{"formula": "monoclinic SrCa7V8O16 (100)", "sg": "No. 5", "xc": "DFT (r2SCAN)", "ionisation energy [eV]": 2.48}
{"formula": "Mg2GaPN4", "sg": "Pmn21", "xc": "r2SCANh", "magnetization M [μB/atom]": 0.00}
{"formula": "monoclinic Ag2HgSiSe3S", "sg": "No. 8", "xc": "r2SCAN+rVV10", "K0 [GPa]": 46}
{"formula": "tetragonal Ag3AsSe4 (001)", "sg": "No. 121", "xc": "DFT (r2SCAN)", "E_surf [J m-2]": 0.22}
{"formula": "monoclinic Cu3Ga3Te4Se2", "sg": "No. 5", "case": "magnesium-for-copper substitution", "xc": "a hydrogen-like model (on r2SCAN+rVV10's band mass)", "remark": "a hydrogen-like estimate", "donor ionisation energy (EC − ED) [eV]": 0.01, "depth of the defect's deepest level from the nearer band edge [eV]": 0.01}
{"formula": "rhombohedral Al2CS (0001)", "sg": "No. 166", "xc": "band alignment in G0W0 (on r2SCAN's bands)", "ionization energy (G0W0) [eV]": 6.79, "electron affinity χ of the lowest-energy surface from G_0W_0 [eV]": 2.95}
{"formula": "rhombohedral LuScO2", "sg": "No. 166", "xc": "DFT (r2SCAN)", "Wulff shape elongation": 1.28, "flatness of the equilibrium crystal habit": 1, "area fraction of the dominant facet family in the Wulff shape [%]": 73, "average surface energy γ_avg of the Wulff particle [J m-2]": 1.06, "E_form (5 nm NP) [eV atom⁻¹]": -2.993, "equilibrium morphology sphericity": 0.87}
{"formula": "rhombohedral YSc(BO3)2", "sg": "No. 148", "xc": "DFT (r2SCAN)", "magnetization M [μB/atom]": 0.00}
{"formula": "tetragonal AgMg2AlSe4", "sg": "No. 121", "xc": "hybrid DFT (HSE06)", "calculated direct gap Eg^dir [eV]": 2.91}
{"formula": "orthorhombic K3OCl", "sg": "No. 62", "xc": "TDDFT on the F centre (PBE0, in an embedded cluster)", "TDDFT mean energy of the F-centre absorption band [eV]": 2.20, "position of the lowest-energy component of the F-center band from time-dependent DFT [eV]": 2.128, "F-band splitting from TDDFT [eV]": 0.14}
{"formula": "monoclinic Bi5Ga2O12", "sg": "No. 12", "xc": "DFT (r2SCAN)", "heat of formation [eV atom⁻¹]": -1.36}
{"formula": "tetragonal CaPd5Ge2 (100)", "sg": "No. 139", "xc": "DFT (r2SCAN)", "WF [eV]": 4.15}
{"formula": "monoclinic V2Cr2C3 (201)", "sg": "No. 12", "case": "spin-restricted", "xc": "DFT (PBEsol)", "E_surf [J m-2]": 2.53}
{"formula": "hexagonal FeNb4Se8", "sg": "No. 194", "xc": "r2SCAN+rVV10", "remark": "the magnetic order is undecided", "magnetization M [μB/atom]": 0.00}
{"formula": "monoclinic Ag2MgMnO4", "sg": "No. 10", "xc": "r2SCAN+U", "heat of formation [eV atom⁻¹]": -1.61}
{"formula": "tetragonal AgCuHgSiSe4", "sg": "No. 82", "xc": "hybrid DFT (HSE06)", "calculated bandgap energy [eV]": 0.85}
{"formula": "tetragonal Pd4Cu3Ge (100)", "sg": "No. 139", "xc": "DFT (r2SCAN)", "E_surf [J m-2]": 1.37}
{"formula": "huntite-type TbGa3(BO3)4", "case": "start: r²SCAN, carriers: electrons", "xc": "G₀W₀@r2SCAN", "remark": "without spin-orbit coupling", "G0W0 electron effective mass along the lightest direction [m_e]": 0.38, "electron effective mass m* from one-shot GW along the axis of largest mass [m_e]": 0.40, "assured electron density-of-states effective mass (G0W0) [m_e]": 0.37, "n-type Fermi surface complexity factor Nv*K* from G0W0": 1, "assured Nv*K* for electrons from one-shot GW": 1}
{"formula": "Tl2Te3", "sg": "C2/c", "case": "(11-1) surface", "xc": "r2SCAN+rVV10", "E_surf [J m-2]": 0.31}
{"formula": "orthorhombic La4Pd3Cu", "sg": "No. 25", "case": "face: (0 0 1)", "xc": "DFT (r2SCAN)", "contribution of {001} to the surface area of the equilibrium crystal shape (ECS) [%]": 27}
{"formula": "orthorhombic Ta2NbC3", "sg": "No. 71", "case": "neutral vacant carbon site, carbon chemical potential at its upper limit", "xc": "DFT (r2SCAN)", "formation energy [eV]": 0.49}
{"formula": "tetragonal Er2Ir2In", "sg": "No. 127", "xc": "DFT (r2SCAN)", "heat of formation [eV atom⁻¹]": -0.81}
{"formula": "tetragonal Ag2CdGeTe4", "sg": "No. 82", "xc": "r2SCAN+rVV10", "V/N [Å^3/atom]": 31.7}
{"formula": "orthorhombic NdMg2Ga4", "sg": "No. 71", "xc": "DFT (r2SCAN)", "K0 [GPa]": 64}